DFT results

Compound & Space group & Theory & Formation enthalpy [eV/atom] \\
\hline
RhPtCu2Te8 & C2/m & PET-OMat-S (machine-learned potential) & -0.23 \\